First-principles data

Compound  System  Method  Remark  Zn 1s XPS binding energy shift (initial-state approximation) referenced to the mean of all Zn sites in the defect-free film [eV]  ΔE$_B$(Zn 1s, initial state) with respect to the same site in the defect-free cell [eV]
amorphous indium-zinc oxide (1:1 In:Zn)  Zn atom (neighbours O at 1.91, 1.97, 2.07 and 2.08 Å; nearest metal Zn at 2.89 Å; 2.45 Å from the defect) at interstitial H (charge +1; as a hydroxyl; nearest metals Zn at 2.5 Å, Zn at 2.6 Å, Zn at 2.6 Å, Zn at 2.7 Å and Zn at 2.7 Å)  DFT-r2SCAN  not checked against measurements; a learned potential made the glass; the structure isn't a minimum in HSE06; includes a lasting rearrangement of the glass; without the cell's charged background, about 0.2 eV higher per unit of positive charge; with the core hole its sign may differ  0.13  0.32
amorphous indium-zinc oxide (1:3 In:Zn)  Zn atom (bonded to 4 O; 3.93 Å from the defect) (the lower in shift of 2 such) at an O vacancy holding one H (charge +1; as H on metal; the missing O was bonded to 1 In and 3 Zn; nearest metals Zn at 1.9 Å, Zn at 1.9 Å, Zn at 2.5 Å, In at 2.7 Å and In at 3.3 Å)  DFT-r2SCAN  not checked against measurements; a learned potential made the glass; the structure isn't a minimum in HSE06; without the cell's charged background, about 0.2 eV higher per unit of positive charge; with the core hole its sign may differ  -0.16  0.05
In-Ga-Zn oxide (amorphous, 5:1:3 metal atomic ratio)  Zn atom (bonded to 4 O; 2.82 Å from the defect) at interstitial H (charge -1; as H on metal; nearest metals In at 2.0 Å, In at 2.0 Å, Zn at 2.4 Å, Zn at 2.8 Å and In at 3.6 Å)  DFT-r2SCAN  not checked against measurements; a learned potential made the glass; usually not the lowest form at this charge; without the cell's charged background, about 0.2 eV higher per unit of positive charge; with the core hole its sign may differ  -0.13  0.12
amorphous indium-zinc oxide (2:1 In:Zn)  Zn atom (neighbours O at 1.99, 2.02 and 2.04 Å; H at 1.62 Å; nearest metal In at 2.90 Å; 1.62 Å from the defect) at an O vacancy holding one H (charge +1; as H on metal; the missing O was bonded to 3 In and 1 Zn; nearest metals Zn at 1.8 Å, In at 2.1 Å, In at 2.3 Å, In at 2.6 Å and In at 3.4 Å)  DFT-r2SCAN  not checked against measurements; a learned potential made the glass; without the cell's charged background, about 0.2 eV higher per unit of positive charge; with the core hole its sign may differ  0.65  0.48
amorphous InGaZnO4 (cooled at 270 K/ps)  Zn atom (bonded to 4 O and 1 H; to 4 O without the defect; 2.02 Å from the defect) at interstitial H (charge -1; as H on metal; nearest metals Zn at 1.6 Å, Zn at 2.0 Å, In at 2.7 Å, Ga at 2.8 Å and Zn at 3.1 Å)  DFT-r2SCAN  not checked against measurements; a learned potential made the glass; usually not the lowest form at this charge; includes a lasting rearrangement of the glass; without the cell's charged background, about 0.2 eV higher per unit of positive charge; with the core hole its sign may differ  -0.46  -0.34
amorphous indium-zinc oxide (1:2 In:Zn)  Zn atom (bonded to 3 O and 1 H; to 3 O without the defect; 1.82 Å from the defect) at interstitial H (charge -1; as H on metal; nearest metals Zn at 1.7 Å, Zn at 1.8 Å, In at 2.1 Å, Zn at 3.1 Å and Zn at 3.7 Å)  DFT-r2SCAN  not checked against measurements; a learned potential made the glass; usually not the lowest form at this charge; without the cell's charged background, about 0.2 eV higher per unit of positive charge; with the core hole its sign may differ  0.39  -0.37
In-Ga-Zn oxide (amorphous, 1:3:2 metal atomic ratio)  Zn atom (bonded to 4 O; 2.73 Å from the defect) at interstitial H (charge -1; as a hydroxyl; nearest metals Ga at 2.4 Å, Zn at 2.5 Å, Zn at 2.5 Å, Zn at 2.7 Å and Ga at 2.7 Å)  DFT-r2SCAN  not checked against measurements; a learned potential made the glass; metals trap two of the electrons, and in HSE06 such forms are almost never as stable as charge +1; includes a lasting rearrangement of the glass; without the cell's charged background, about 0.2 eV higher per unit of positive charge; with the core hole its sign may differ  0.34  0.54
amorphous Ga-Zn oxide (Ga:Zn = 1:5)  Zn atom (bonded to 4 O; 3.13 Å from the defect) at interstitial H (charge -1; as a hydroxyl; nearest metals Zn at 2.3 Å, Zn at 2.4 Å, Ga at 2.5 Å, Zn at 2.5 Å and Zn at 2.6 Å)  DFT-r2SCAN  not checked against measurements; a learned potential made the glass; it may ionize in a larger cell; metals trap two of the electrons, and in HSE06 such forms are almost never as stable as charge +1; includes a lasting rearrangement of the glass; without the cell's charged background, about 0.2 eV higher per unit of positive charge; with the core hole its sign may differ  -0.20  -0.02
In-Ga-Zn oxide (amorphous, 1:1:2 metal atomic ratio)  Zn atom (neighbours O at 1.89, 1.91 and 1.98 Å; H at 1.67 Å; nearest metal Zn at 3.06 Å; 1.67 Å from the defect) at interstitial H (charge -1; as H on metal; nearest metals Zn at 1.7 Å, In at 1.9 Å, Zn at 2.7 Å, Ga at 2.9 Å and Zn at 3.4 Å)  DFT-r2SCAN  not checked against measurements; a learned potential made the glass; usually not the lowest form at this charge; includes a lasting rearrangement of the glass; without the cell's charged background, about 0.2 eV higher per unit of positive charge; with the core hole its sign may differ  0.33  0.25
In-Ga-Zn oxide (amorphous, 3:2:1 metal atomic ratio)  Zn atom (bonded to 4 O; 3.79 Å from the defect) at an O vacancy (charge +2; the missing O was bonded to 2 In and 1 Ga; nearest metals In at 2.2 Å, Ga at 2.3 Å, In at 2.6 Å, In at 3.0 Å and Ga at 3.4 Å)  DFT-r2SCAN  not checked against measurements; a learned potential made the glass; without the cell's charged background, about 0.2 eV higher per unit of positive charge; with the core hole its sign may differ  0.29  0.24
In-Ga-Zn oxide (amorphous, 1:2:1 metal atomic ratio)  Zn atom (bonded to 4 O; 3.18 Å from the defect) at an O vacancy (charge +2; the missing O was bonded to 1 In and 2 Ga; nearest metals In at 1.8 Å, Ga at 2.1 Å, Ga at 2.9 Å, Zn at 3.2 Å and Ga at 3.3 Å)  DFT-r2SCAN  not checked against measurements; a learned potential made the glass; without the cell's charged background, about 0.2 eV higher per unit of positive charge; with the core hole its sign may differ  0.37  0.41
In-Ga-Zn oxide (amorphous, 2:1:3 metal atomic ratio)  Zn atom (neighbours O at 1.89, 1.96 and 1.97 Å; H at 1.74 Å; nearest metal Zn at 2.96 Å; 1.74 Å from the defect) at an O vacancy holding one H (charge +1; as H on metal; the missing O was bonded to 2 In and 2 Zn; nearest metals In at 1.9 Å, Zn at 1.9 Å, In at 2.4 Å, Zn at 2.4 Å and Zn at 3.7 Å)  DFT-r2SCAN  not checked against measurements; a learned potential made the glass; without the cell's charged background, about 0.2 eV higher per unit of positive charge; with the core hole its sign may differ  0.71  0.59
In-Ga-Zn oxide (amorphous, 5:1:6 metal atomic ratio)  Zn atom (neighbours O at 1.95, 1.96 and 2.06 Å; H at 1.69 Å; nearest metal Zn at 2.74 Å; 1.69 Å from the defect) at an O vacancy holding one H (charge +1; as H on metal; the missing O was bonded to 2 In and 2 Zn; nearest metals Zn at 2.2 Å, In at 2.2 Å, Zn at 2.6 Å, Zn at 2.6 Å and In at 2.7 Å)  DFT-r2SCAN  not checked against measurements; a learned potential made the glass; without the cell's charged background, about 0.2 eV higher per unit of positive charge; with the core hole its sign may differ  0.63  0.47
amorphous In-Ga-Zn oxide (In:Ga:Zn = 3:1:2)  Zn atom (bonded to 4 O; 3.86 Å from the defect) at an O vacancy (charge +2; the missing O was bonded to 1 In, 1 Ga and 2 Zn; nearest metals Ga at 1.9 Å, In at 2.4 Å, Zn at 2.4 Å, Zn at 2.9 Å and Zn at 3.0 Å)  DFT-r2SCAN  not checked against measurements; a learned potential made the glass; includes a lasting rearrangement of the glass; without the cell's charged background, about 0.2 eV higher per unit of positive charge; with the core hole its sign may differ  0.45  0.15
amorphous Ga-Zn oxide (Ga:Zn = 1:1)  Zn atom (bonded to 3 O; 3.97 Å from the defect) at an O vacancy (charge 0; the missing O was bonded to 1 Ga and 3 Zn; nearest metals Ga at 1.6 Å, Zn at 1.8 Å, Zn at 2.5 Å, Zn at 2.7 Å and Ga at 3.6 Å)  DFT-r2SCAN  not checked against measurements; a learned potential made the glass; with the core hole its sign may differ  0.18  -0.05
In-Ga-Zn oxide (amorphous, 1:3:6 metal atomic ratio)  Zn atom (bonded to 3 O; 3.74 Å from the defect) at interstitial H (charge -1; as H on metal; nearest metals Ga at 1.7 Å, Zn at 1.8 Å, Ga at 2.2 Å, Ga at 2.6 Å and In at 3.5 Å)  DFT-r2SCAN  not checked against measurements; a learned potential made the glass; usually not the lowest form at this charge; without the cell's charged background, about 0.2 eV higher per unit of positive charge; with the core hole its sign may differ  0.22  -0.06